[r2SCAN] 4H-silicon carbide, fluorine atom occupying a carbon lattice site neighboring a germanium atom occupying a silicon lattice site (F_C–Ge_Si), 4H polytype, charge -1, on the C site with 4 Si at 1.88 to 1.90 Å and the Si site with 4 C at 1.88 to 1.89 Å (remark: such values missed their lab check; the frozen core may make Si's shifts 10 to 20% too large): initial-state Si 2p core-level shift ΔE_B with respect to the perfect crystal for the atom at 3.6 Å from the defect centre = -0.38 eV, initial-state Si 2p core-level shift ΔE_B with respect to the perfect crystal for the atom at 4.1 Å from the defect centre = -0.28 eV, initial-state Si 2p core-level shift ΔE_B with respect to the perfect crystal for the atom at 5.0 Å from the defect centre = -0.43 eV